Simulation summary

zinc-blende AlP (F-43m)
functional: DFT (r2SCAN)
hole polaron binding energy (Fröhlich model): 25 meV
electron polaron binding energy (Fröhlich model): 17 meV

α-YSF
functional: DFT (r2SCAN)
hole polaron binding energy (Fröhlich model): 91 meV
electron polaron binding energy (Fröhlich model): 66 meV